Calculated properties

Ag on Si's site in α-quartz SiO2 (P3221) (charge 0, spin 1/2, about C2 symmetry, nucleus: O with 2 Si at 1.61 Å, 2.57 Å from the atom with the most spin, mean of 2 alike) was studied in HSE06 (remark: HSE06, which gave the structure, may spread the hole too far), where its spin-up minus spin-down p occupation in the atom's PAW sphere equals 0.017 electrons.